tetragonal intermetallic Sc<sub>3</sub>Ni<sub>2</sub>Ga (#123), (110) surface, thickness t = 6.7 Å by hybrid DFT (HSE06) (remark: doubtful: it includes the strain energy of another functional's geometry) => surface energy 1.35 J/m2